TiCo5 (space group Cmmm), (100) surface, 3.5 Å film; BEEF-vdW (remark: doubtful); density of states within about 0.2 eV of the Fermi energy: 1.195 states/eV per atom; spin polarization around the Fermi energy: -57.96 %; largest local magnetic moment (spin contribution): 1.664 Bohr magnetons
Al4BaO7 (space group Pmn21), Ga atom occupying an Al lattice site (GaAl) (site 2 of 2), dopant: Ga, 12.5%; GW (G0W0@r2SCAN); theoretical largest energy gap near the Fermi level: 6.747 eV; theoretical occupied-unoccupied gap: 6.747 eV